- NiV5(PO4)6 [P1]: r2SCAN+U hole effective density of states (Nv) at 300 K 6.5e+20 cm^-3, separation of the two highest valence bands in the VBM spin channel 0.21 eV, energy spacing ΔE between the α- and β-spin valence-band tops 0.99 eV